Computed values

compound, system, theory, remark, result
N on O's site with added H near the interface of amorphous SiO2 on β-Ga2O3(-201), 3.1 Å into the β-Ga2O3 from interface 1, HISS, one site in one model; not checked against measurements, passivation reaction energy (negative if exothermic) exchanging atoms with H2 molecules (Fermi level at mid-gap of β-Ga2O3) -1.81 eV
Ti on Si's site with added H near the interface of nitrided SiO2 on the polar faces of 4H-SiC, "3.1 Å into the 4H-SiC from interface 1, the Si face, (0001), of 4H-SiC against nitrided SiO2", HISS, one site in one model; its depth differs with its charge; not checked against measurements, "passivation energy (negative if exothermic) relative to molecular H2, for E_F at the 4H-SiC mid-gap 0.30 eV"
V_O–H complex near the a-HfO2/1L-MoS2 interface, 1.1 Å into the amorphous HfO2 from interface 1, r2SCAN+rVV10, one site in one model; the defect moves or rebonds away from this site; a lower structure may be missing; the passivant doesn't stay bonded at the defect; includes a wider rearrangement of the stack; not checked against measurements, "ΔE of passivation with a H2 molecular reference at E_F = E_midgap(1L MoS2), negative = exothermic -1.06 eV"
W_Ga with added H near the a-HfO2/a-InGaZnO4 interface, 6.1 Å into the amorphous InGaZnO4 from interface 1, HISS, one site in one model; includes a wider rearrangement of the stack; an unsure charge correction; not checked against measurements, "passivation reaction energy at the midgap Fermi level of amorphous InGaZnO4, chemical potential set by H2 molecules (negative if exothermic) -2.10 eV"
O vacancy with added H near the amorphous ZrO2/amorphous Al2O3 interface, 5.4 Å into the amorphous ZrO2 from interface 1, hybrid DFT (HSE06), one site in one model; a lower structure may be missing; the passivant doesn't stay bonded at the defect; includes a wider rearrangement of the stack; not checked against measurements, "passivation reaction energy at the midgap Fermi level of amorphous ZrO2, chemical potential set by H2 molecules (negative if exothermic) -0.59 eV"
near-interfacial P_Si defect with H incorporated in Al2O3-on-Si(001), "3.2 Å into the Si from interface 1, the upper (001) face of Si against Al2O3", HISS, one site in one model; includes a wider rearrangement of the stack; the passivant doesn't stay bonded at the defect; not checked against measurements, "energy of the passivation reaction with respect to free H2 molecules, for a Fermi level at the center of the Si bandgap (negative values exothermic) 0.82 eV"
"interfacial N dangling bond backed by three Ga, with H added, in Si3N4 on the polar faces of GaN", "1.1 Å into the GaN from interface 2, the N face, (000-1), of GaN against Si3N4", HISS, one site in one model; a lower structure may be missing; not checked against measurements, passivation energy ΔE_pass w.r.t. molecular H2 at E_F − E_VBM = E_g/2 in GaN (< 0 if exothermic) -2.48 eV
O vacancy with added H near the interface of SiO2 on Si0.75Ge0.25(001) strained to Si, 0.4 Å into the amorphous SiO2 from interface 1, DFT (r2SCAN), one site in one model; its depth differs with its charge; not checked against measurements, passivation energy ΔE_pass w.r.t. molecular H2 at E_F − E_VBM = E_g/2 in Si0.75Ge0.25 (< 0 if exothermic) 0.73 eV
O dangling bond (backed by one Si) with added H near the interface of SiO2 on Si(110) (model 2), 3.6 Å into the amorphous SiO2 from interface 2, DFT (r2SCAN), one site in one model; a lower structure may be missing; the same calculation in HSE06 missed its lab check, "energy of the passivation reaction with respect to free H2 molecules, for a Fermi level at the center of the Si bandgap (negative values exothermic) -2.09 eV"
an O vacancy with added 2 H near the interface of Si4O5N2 on Si(001), 0.6 Å into the Si from interface 2, DFT (r2SCAN), one site in one model; a nearby site is lower; a lower state of another sort isn't counted; not checked against measurements, "energy of the passivation reaction with respect to free H2 molecules, for a Fermi level at the center of the Si bandgap (negative values exothermic) 0.05 eV"
complex of one oxygen vacancy and 2 hydrogen atoms near the a-La2O3/a-SiO2 interface, 0.5 Å into the amorphous La2O3 from interface 1, DFT (r2SCAN), one site in one model; a nearby site is lower; a lower state of another sort isn't counted; includes a wider rearrangement of the stack; a lower structure may be missing; not checked against measurements, "passivation reaction energy at the midgap Fermi level of amorphous La2O3, chemical potential set by H2 molecules (negative if exothermic) -1.28 eV"